First-principles data

[DFT-r2SCAN] cubic ordered Cd0.75Zn0.25S (space group No. 215): density ρ = 4.63 g/cm³, E_hull (compound itself excluded from the hull) = 13 meV per atom, cohesive energy (E_coh) = 2.90 eV/atom
[DFT-r2SCAN] orthorhombic MnPd2 (space group No. 62): density ρ = 9.98 g/cm³, E_hull (compound itself excluded from the hull) = -14 meV per atom, cohesive energy (E_coh) = 4.26 eV/atom, total DOS at the Fermi energy = 0.20 per eV per atom
[DFT-r2SCAN] monoclinic Pt4GaSi3 (space group No. 6): density ρ = 12.74 g/cm³, cohesive energy (E_coh) = 5.68 eV/atom, total DOS at the Fermi energy = 0.204 per eV per atom
[DFT-r2SCAN] VSi (space group Fm-3m), no spin: density ρ = 4.55 g/cm³, cohesive energy (E_coh) = 4.63 eV/atom, total DOS at the Fermi energy = 0.925 per eV per atom
[DFT-r2SCAN] orthorhombic ScTaO4 (space group No. 36): density ρ = 6.35 g/cm³, E_hull (compound itself excluded from the hull) = 146 meV per atom, cohesive energy (E_coh) = 7.23 eV/atom
[r2SCAN+U] monoclinic Sr2Ti6O13 (space group No. 12): density ρ = 4.28 g/cm³, E_hull (compound itself excluded from the hull) = 16 meV per atom
[DFT-r2SCAN] rhombohedral La3SnO6 (space group No. 146): density ρ = 6.00 g/cm³, cohesive energy (E_coh) = 6.34 eV/atom
[DFT-r2SCAN] M-type HoTaO4: density ρ = 9.37 g/cm³, E_hull (compound itself excluded from the hull) = -62 meV per atom